First-principles data

Compound; Symmetry; Case; Theory; Remark; Result
otherwise hydrogen-passivated Si0.25Ge0.75(001)-2×1 surface; -; band of the antisymmetric Si-H stretch of SiH3 bonded to Si (4 modes per cell) at the reacting site after the step Si2H6(g) → SiH3* + SiH3* (at the two atoms of one dimer (bare Si and bare Si)), cell covering 2.5 square nanometres; r²SCAN+rVV10; "not checked against measurements; the product may have lower forms"; infrared band strength per cell for out-of-plane polarisation 17 km/mol
α-quartz SiO2(10-10) with 7.6 vicinal silanols per 100 Å²; -; "etch step (*O)Si(OH)3 + H2O(g) + H2O(g) → *OH + H2O(g) + Si(OH)4(g) (H2O breaking the last Si-O back bond, with a second H2O as the proton's relay; once the site has reacted with 2 H2O), computational cell spanning 1.31 nm² in the surface plane"; RPBE//r²SCAN+rVV10; not checked against measurements; "simultaneous adsorption energy of both reactant molecules (below zero when bound) -0.61 eV; overall reaction energy at the best site identified (reactants and products both separated) -0.11 eV"
reaction Al(C2H5)3(g) + 1/3 [CuCl]3(g) → Cu(s) + Al(C2H5)2Cl(g) + 1/2 C2H4(g) + 1/2 C2H6(g); -; -; r²SCAN+rVV10//rev-vdW-DF2; this method missed its lab check, putting depositions too far uphill; "electronic reaction energy ΔE_r -1.50 eV; Gibbs free energy of reaction at 200 °C and 1 bar partial pressure of each gas -1.86 eV; Gibbs free energy of reaction at 300 °C and 1 bar partial pressure of each gas -1.94 eV; Gibbs free energy of reaction at 400 °C and 1 bar partial pressure of each gas -2.01 eV"
nitrogen substituting for oxygen near the interface of amorphous HfO2 on amorphous SiO2; -; mixed Hf/Si coordination (1 Hf, 1 Si), 0.7 Å inside a-HfO2 from interface 1; TASK; "one site in one model; one charge is only metastable; the glass itself may hold the carrier; not converged with the cell's size; the same calculation in HSE06 missed its lab check"; (+3/+2) charge transition level above the VBM of amorphous HfO2 -0.95 eV
bare (111)-oriented platinum surface; -; "N atom (bonded to 2 C and Hf, and to Pt of the surface; one of 2 alike) of intact adsorbed Hf(NMe2)4, surface coverage 0.94 nm⁻²"; RPBE ΔSCF on r²SCAN+rVV10 geometries; its lab check passed, but had no case like this; N 1s core-level binding energy relative to E_F (calibrated against one experimental peak) 398.00 eV
hydroxylated (0001) surface of α-Al2O3 with a bridging OH density of 15.3 nm⁻²; -; "reaction O-AlMeCl* + O3 → O-AlCl(CH2-OOOH)* (oxidant's insertion; following O-H* + AlMe2Cl → O-AlMeCl* + CH4; the grafted Al is bonded to one O and two OH of the surface), cell cross-section 1.37 nm² parallel to the surface"; r²SCAN+rVV10; -; "Bader charge on the reacting C atom in the transition state -0.69 e; Bader charge on the reacting H atom in the transition state 0.42 e"
vacuum-separated HfO2 (011) slab containing 8 cation planes and constructed from the non-centrosymmetric orthorhombic structure (space group Pca2_1); -; polar axis along c, 1 O replaced by NH on each surface per 37 Å² cell; LDA on r²SCAN+rVV10 geometries; "not checked against measurements; includes the effect of the field from its faces' net charge; the bare film is only metastable; it may have no barrier to the lower form; only metastable"; surface functionalization energy per O replaced by NH (from the bare film, reactant NH3, byproduct H2O, negative if downhill) 0.918 eV
uncoated rutile-phase TiO2(110); -; ordered monolayer of the carboxylic acid C12H24O2 (R-COOH → RCOO* + H*, R = undecyl, H* on a surface anion); optB88-vdW on rev-vdW-DF2 geometries; "not checked against measurements; sensitive to the slab's thickness; a small difference, which magnifies errors; at one density or more, not every molecule is bonded to the surface; at one density or more, protons moved, so the layer isn't quite the equation's product"; differential reaction energy per molecule from 3.49 to 5.23 molecules/nm² (negative = favorable) -2.2 eV
ZnO:V (P6₃mc) with [V] = 5.9×10²⁰ cm⁻³ (1.39% of Zn sites); -; non-SOC calculation, ordered array of neutral impurities, host at its undoped r2SCAN lattice constants; TASK on r²SCAN geometries; not checked against measurements; E_F relative to the CB edge (undoped host, equal number of excess electrons, jellium countercharge) 0.793 eV
interstitial H in amorphous In-Hf-Zn-O with an In:Hf:Zn atomic ratio of 3:1:2; -; q = -1, hydroxyl with O–Zn = 1.98 Å and O–Hf = 2.21 Å, next O at 1.87 Å from H; r²SCAN; "a learned potential made the glass; this method's wavenumbers just missed their lab check"; "harmonic O-H stretching frequency 3482 1/cm; d_O-H 0.976 Å; H Bader charge 0.58 e"
bare (10-10) surface of GaN; -; ordered monolayer of the carboxylic acid C9H18O2 (R-COOH → RCOO* + H*, R = octyl, H* on a surface anion), 4.06 × 10¹⁴ molecules/cm², 2 per cell; optB88-vdW on rev-vdW-DF2 geometries; not checked against measurements; energy of reaction per attached molecule starting from the unfunctionalised substrate and the gas (negative if downhill) -4.04 eV
a-InGaZnO (In:Ga:Zn = 3:2:1); -; "O atom (bonded to 1 In, 2 Ga and 1 Zn; 2.64 Å from the defect) at an O vacancy (charge 0; the missing O was bonded to 2 In, 1 Ga and 1 Zn; nearest metals In at 1.7 Å, Ga at 1.8 Å, Zn at 2.2 Å, In at 2.4 Å and In at 3.4 Å)"; HSE06 on r²SCAN geometries; "such values missed their lab check; a learned potential made the glass"; ¹⁷O quadrupolar coupling constant C_Q 1.97 MHz
decomposition of chemisorbed or physisorbed CH3CH2NH2 to surface-bound CH2CH2NH2 and H on Co/Si-terminated CoSi2(110); -; -; harmonic transition-state theory on optB88-vdW//rev-vdW-DF2; the same calculation in rev-vdW-DF2 missed its lab check on barriers; "log₁₀ of the forward rate constant k_f (s⁻¹) at 200 °C 1.8; log₁₀ of the forward rate constant k_f (s⁻¹) at 300 °C 3.5; log₁₀ of the forward rate constant k_f (s⁻¹) at 400 °C 4.8; log10 k_b (s⁻¹ per site, unit coverages) at 300 °C 4.2; common logarithm of the reaction probability per molecule striking the surface from the gas at 300 °C -2.9"
interstitial Ti in amorphous HfSiO4; -; net charge 0, mean of per-cell minimum-energy sites; r²SCAN+rVV10 on r²SCAN geometries; "not checked against measurements; a learned potential made the glass"; "E_sol vs. bulk Ti 0.47 eV; solution energy relative to an isolated Ti atom -4.40 eV"
perovskite SrZrO3 supercell of 8 formula units with 1 O replaced by N and another 1 by F; -; lowest-energy config. found, stress σ = 0, s.g. P1; r²SCAN+rVV10; not checked against measurements; calculated VBM–CBM gap 3.71 eV
amorphous ternary oxide containing indium and gallium in a mole ratio of 1 to 5; -; Ga atom (bonded to 4 O at 1.81 to 1.86 Å) (the lower in coupling of 2 such), pristine, quenched model 8; r²SCAN; "such values missed their lab check; a learned potential made the glass"; "C_Q (e²qQ/h) of ⁷¹Ga 16.4 MHz; η_Q 0.64"
monoclinic gallia; -; Cd_Ga center, S = 1/2 center of charge 0 and roughly C1 symmetry, on the Ga site coordinated by 6 O at 2.00 Å on average; r²SCAN on HSE06 geometries; -; "total cadmium spin population 0.11 electrons; total gallium spin population -0.02 electrons; total oxygen spin population 0.91 electrons"
single N2 on free-standing 1L 1H-MoS2 (one molecule) with one Mo and all six of its S neighbours missing; -; -; HSE06-D3(BJ) on r²SCAN+rVV10 geometries; "r2SCAN+rVV10 missed its lab check on the few such cases measured; the empty opening is metastable; the gas bonds to the opening on its way, and may stay there; the molecule can also react with the sheet; partly strain, at r2SCAN+rVV10's lattice constant; only a gas that has settled in a well meets a barrier"; potential energy at the permeation saddle point relative to infinite gas–sheet separation -0.063 eV
clean Si0.5Ge0.5(001)(2×1); -; band of the umbrella of CH3 bonded to Si (one mode per cell) at the reacting site after the step SiH3CH3(g) → SiH2CH3* + H* (at the two atoms of one dimer (bare Si and bare Si)), cell covering 2.5 square nanometres; GGA-PBEsol; "not checked against measurements; the product may have lower forms; rough, from few k-points"; in-plane IR intensity per cell (x + y) 1.9 km/mol
saturated AlN(10-10) with one Al–NH2 bond per topmost Al and one N–H bond per topmost N; -; band of the bend of NH bonded to Al and Si (one mode per cell) at the reacting site after the step N-H* + SiMe3(NMe2) → N-SiMe3* + HNMe2, cell covering 0.9 square nanometres; rev-vdW-DF2; the product may have lower forms; wave number (harmonic) 1164 1/cm
hydroxylated monoclinic ZrO2(001) surface bearing 7.5 bridging OH per nm²; -; reaction O-H* + Ti(NMe2)4 → O-Ti(NMe2)3* + HNMe2 (first ligand exchange), calculated in a cell of 1.07 square nanometers; RPBE//r²SCAN+rVV10; not checked against measurements; "ΔE_rxn (separated reactants → separated products) 0.73 eV; energy of the separated products relative to the separated reactants for the best site identified 0.31 eV; ΔE (separated reactants → adsorbed products, before desorption) 1.57 eV; energy cost of releasing the product molecule from the surface into the gas phase -0.84 eV"
silicon; -; Tc_Si center, spin-polarized, total moment 2 μB at charge state +1 and 1 μB at charge state 0; HISS; such values missed their lab check; "vertical emission energy for radiative electron capture at charge state +1 1.05 eV; vertical electron photoionization energy of the defect in charge state 0 1.23 eV; vertical optical emission energy, defect to valence band, charge 0 before capture 0.19 eV; vertical valence-band-to-defect transition energy, initial charge +1 0.37 eV"
polar Pca2_1 ZrO2(001) slab between two CoAl(110) electrodes held at the same potential; -; 8 cation planes thick, CsCl-type CoAl strained to fit the film, abrupt single-domain model, polarization counted from cubic fluorite, polarized from bottom to top, with one O moved from the film's outermost layer into the electrode at the bottom interface, one per 80 Å², neutral cell; RPBE on r²SCAN+rVV10 geometries; "the same calculation in r2SCAN+rVV10 missed its lab check; the electrode is strained by up to 6.5%; an energy is sensitive to spin"; energy to transfer that O atom into the electrode 3.28 eV
N2O* on tmm-precovered Ru(0001) (2.9 tmm/nm²); -; 1.02 nm² cell, tmm: trimethylenemethane; r²SCAN+rVV10//rev-vdW-DF2; "the same calculation in rev-vdW-DF2 missed its lab check on clean surfaces; an adsorbed state may be short-lived"; coverage-induced change in adsorption energy from the clean surface (positive if weaker) 0.16 eV
amorphous ternary oxide containing indium and zinc in a mole ratio of 5 to 1; -; "In atom (bonded to 5 O; to 4 O without the defect; 2.99 Å from the defect) at interstitial H (charge -1; as a hydroxyl; nearest metals In at 2.6 Å, In at 2.7 Å, In at 2.7 Å, In at 3.0 Å and In at 3.1 Å)"; HSE06 on r²SCAN geometries; "such values missed their lab check, which had only other elements; a learned potential made the glass; it may ionize in a larger cell; metals trap two of the electrons, and in HSE06 such forms are almost never as stable as charge +1; includes a lasting rearrangement of the glass"; quadrupole coupling constant C_Q of ¹¹⁵In -331 MHz
gold; Fm-3m; C bound to a monovacancy, C 5-fold coordinated to Au, vacancy creation included, relative to C in diamond; r²SCAN; not checked against measurements; E_sol (no ZPE) 4.54 eV
bare (111) surface of Cu2O; -; ordered monolayer of the phosphonic acid C4H11O3P (R-PO(OH)2 → RPO3H* + H*, R = butyl, H* on a surface anion), 4.84 × 10¹⁴ molecules/cm², 3 per cell; rev-vdW-DF2; "a non-stoichiometric surface may be more stable; not every molecule is bonded to the surface; protons moved, so the layer isn't quite the equation's product; includes a rearrangement of the surface"; average number of bonds to the surface 0.67 per molecule
IrO3 adsorbed on Ir(100); -; -; rev-vdW-DF2; some starts fell apart, so it may be short-lived; "minimum Ir-Ir bond length between adsorbate and surface 2.53 Å; d(O_ads–Ir_surf), shortest 1.88 Å; longest Ir-O bond length in the adsorbate 1.95 Å"
NH3-promoted aqueous-phase hydrolysis of the Si-Ge linkage in the Si(OH)3-GeH3 cluster representing SiGe; -; 3 additional explicit H₂O, etchant at 1 mol L⁻¹, associative reaction path; PBE0-D3(BJ)/SMD//B3LYP-D4; "this method missed its lab check; ωB97M-V's barriers for Ge and SiGe are far above those from measured etch rates"; "activation free energy at 25 °C (largest rise from the reactants or any earlier minimum) 61.7 kJ mol⁻¹; log10 k (Eyring, per bond, k in s⁻¹, 25 °C, 1 M etchant) 2.0"
O vacancy with 2 N in place of 2 O beside it near the interface of amorphous HfO2 on monolayer WSe2; -; 2.0 Å into the a-HfO2 from interface 1; HISS; "one site in one model; shallow levels aren't counted; the defect moves or rebonds away from this site; a nearby site is lower; a lower state of another sort isn't counted; includes a wider rearrangement of the stack"; "energetically favoured charge state with the Fermi level at the valence-band maximum of single-layer WSe2 1 e; stable charge state with the Fermi level at the conduction band minimum of monolayer WSe2 0.00 e"
Zn diffusion along the Σ3 (111)[1-10] symmetric tilt grain boundary in fcc Rh; -; -; r²SCAN; this method missed its lab check; "activation enthalpy of diffusion in the [1-10] direction, including any defect formation enthalpy 3.17 eV; activation enthalpy of diffusion in the [11-2] direction, including any defect formation enthalpy 3.17 eV; activation energy in the easiest direction minus the bulk value -0.31 eV; lowest grain-boundary diffusion activation energy relative to bulk, including the segregation energy -0.40 eV"
amorphous HfO2 on amorphous InGa3Zn2O8; -; "O atom (bonded to 1 Ga at 1.82 Å and 2 Zn at 1.84 to 1.93 Å; 4.4 Å from the defect's centre; 1.3 Å into the amorphous InGa3Zn2O8 from the interface) at an O vacancy with added N (charge -1; 1.0 Å into the amorphous HfO2 from the interface) in a stack"; PBEsol ΔSCF on HSE06 geometries; "atoms' shifts narrowly missed their lab check; one small model of the interface"; "ΔBE (O 1s, same atom, with defect minus without) -0.11 eV; ΔE_B^initial(O 1s) vs. the same atom without the defect -0.12 eV; core-hole screening contribution to the O 1s shift with respect to the same atom in the absence of the defect 0.01 eV"